Ti2CoPt (space group P2/m); r²SCAN; site moments (Co) 1.38 μB; site moments (Pt) -0.05 μB
HoB12H12 (space group C2/c); r²SCAN; nearest neighbours (B–H) 1.19 Å; nearest neighbours (Ho–H) 2.23 Å
Zr2AsTe (space group P63/mmc); r²SCAN; absorption of a small sphere in water (400 to 700 nm) 18 μm²/μm³; absorption of a small sphere in water (700 to 1350 nm) 8.0 μm²/μm³
PdPtF6 (space group P21/c); r2SCAN shifted to the HSE06 gap; onset of direct absorption at 1 per μm 3.56 eV; computed onset above band gap 0.49 eV; onset of direct absorption at 10 per μm 3.97 eV; direct absorption at 589 nm 0.00 per μm; efficiency of an ideal solar cell 0.5 μm thick by direct absorption 1.0 %
Pu2ClF4 (space group R-3m); r2SCAN+U; permittivity at 633 nm (ε1) 3.7; permittivity at 633 nm (ε2) 0.18
Rb2SrP2O7 (space group C2/c); r²SCAN; shear modulus 23.1 GPa; Young's modulus 59.3 GPa; Poisson ratio 0.29; density 3.68 g/cm³; hydrostatic bulk modulus 45.9 GPa; universal anisotropy index 0.54
Y3RhPt2AlSn2 (space group Amm2), 119Sn Mössbauer spectrum; r²SCAN; isomer shift against CaSnO3 or SnO2 (Sn) 1.71 mm/s; quadrupole splitting (Sn) 0.41 mm/s; field gradient Vzz (Sn) -4.73 ×10²¹ V/m²; field gradient's asymmetry (Sn) 0.54
La3Cu4Ga7 (space group C2/m); r²SCAN; interband ε2 (3 eV) 13; interband ε2 (5 eV) 8.7
YPtAl4 (space group Cmcm); r²SCAN; bulk modulus 103 GPa
Mn2IrSi (space group I-4m2); r²SCAN; plasma frequency 2.21 eV; rms Fermi velocity 2.31 ×10⁵ m/s; resistivity times mean free path 25.0 ×10⁻¹⁶ Ω m²; lowest plasma frequency 2.09 eV; highest plasma frequency 2.27 eV; resistivity times mean free path along best axis 22.9 ×10⁻¹⁶ Ω m²
GaGeBr5 (space group Cc); r2SCAN+rVV10; volume 33.1 Å³/atom
brownmillerite Ca2MnGaO5 (space group Pnma); r2SCAN+U; elastic constant (C11) 214 GPa; elastic constant (C12) 107 GPa; elastic constant (C13) 79.4 GPa; elastic constant (C22) 176 GPa; elastic constant (C23) 130 GPa; elastic constant (C33) 210 GPa
Mg2AgAu (space group Fm-3m); r²SCAN; bulk modulus 83 GPa
Zn2VO4 (space group Imma); r2SCAN+U; bulk over shear modulus 2.90; longitudinal sound speed 6.93 km/s; transverse sound speed 3.37 km/s; mean sound speed 3.78 km/s; Debye temperature 513 K; minimum lattice thermal conductivity 1.6 W/(m K)
TlNiRu2O8 (space group C2/m); r2SCAN+U; electrons per atom (filled shells, Ru 4d) 5.4; band centre from the Fermi level (filled shells, Ru 4d) -6.28 eV; electrons per atom (filled shells, O 2p) 4.7; band centre from the Fermi level (filled shells, O 2p) -4.37 eV
La4RhAg (space group F-43m); r²SCAN; electrons per atom (filled shells, La 5d) 2.2; band centre from the Fermi level (filled shells, La 5d) -1.44 eV; electrons per atom (filled shells, La 4f) 0.1; band centre from the Fermi level (filled shells, La 4f) -1.52 eV; electrons per atom (filled shells, Rh 4d) 8.3; band centre from the Fermi level (filled shells, Rh 4d) -2.74 eV
Hf6MnZn5 (space group Immm); r²SCAN; nearest neighbours (Hf–Mn) 2.74 Å; nearest neighbours (Hf–Zn) 2.79 Å
Ti3FeAl3Ge2 (space group P-62m); r²SCAN; electrons per atom (filled shells, Ti 3d) 3.0; band centre from the Fermi level (filled shells, Ti 3d) -2.04 eV; electrons per atom (filled shells, Fe 3d) 7.1; band centre from the Fermi level (filled shells, Fe 3d) -2.10 eV; electrons per atom (filled shells, Al 3p) 2.3; band centre from the Fermi level (filled shells, Al 3p) -4.27 eV
Li2O2 (space group R3m); r2SCAN shifted to the HSE06 gap; onset of direct absorption at 1 per μm 4.20 eV; computed onset above band gap 0.03 eV; onset of direct absorption at 10 per μm 6.34 eV; direct absorption at 589 nm 0.00 per μm; efficiency of an ideal solar cell 0.5 μm thick by direct absorption 0.0 %
Zr6PdN (space group P-1); r²SCAN; permittivity at 633 nm (ε1) 0.30; permittivity at 633 nm (ε2) 22
NZP-type SrZr4(PO4)6; r²SCAN; distance to the next valence band 0.00 eV
Y2Ru2Al (space group C2/c); r²SCAN; mean interband ε2 from 800 to 2500 nm 34
MnSnF6 (space group Fm-3m), 119Sn Mössbauer spectroscopy; r²SCAN; isomer shift against CaSnO3 or SnO2 (Sn) -0.30 mm/s; quadrupole splitting (Sn) 0.00 mm/s; field gradient Vzz (Sn) 0.027 ×10²¹ V/m²; field gradient's asymmetry (Sn) 0.00
Ni8Pt6Cu (space group P-1); r²SCAN; states at Fermi level with spin-orbit coupling 0.97 per eV per atom; cohesive energy with spin-orbit coupling 4.84 eV/atom
Ba2ScAs2 (space group Ibam); r2SCAN+rVV10; mean Bader charge (Ba) 1.22 e; mean Bader charge (Sc) 1.45 e; mean Bader charge (As) -1.95 e
SrMg5Ge2 (space group Immm); r²SCAN (remark: metallic, and in good metals electrons carry most of the heat); bulk over shear modulus 1.26; longitudinal sound speed 5.46 km/s; transverse sound speed 3.39 km/s; mean sound speed 3.74 km/s; Debye temperature 389 K; minimum lattice thermal conductivity 0.83 W/(m K)
TlUS3 (space group Pm-3m); HSE06; computed least direct gap 1.62 eV
CaYV2O6 (space group Pc); HSE06; computed least direct gap 2.02 eV
Tutton salt Rb2Mn(SeO4)2·6H2O; r2SCAN+U; electron mass (at 8° from a) 0.59 m_e; electron mass (at 8° from the normal to the ab plane) 0.60 m_e; electron mass (along b) 0.62 m_e
CsSmSe4 (space group P4/nbm); r2SCAN+rVV10 (remark: 4f levels left out); energy above hull 0.0 meV/atom; density 5.54 g/cm³
UPdSb2 (space group P4/nmm); r²SCAN; states at the Fermi level 0.57 per eV per atom
C14 FeBe2 (space group P63/mmc); r²SCAN; width of hyperbolic range 0.00 eV; mean interband ε2 from 800 to 2500 nm 36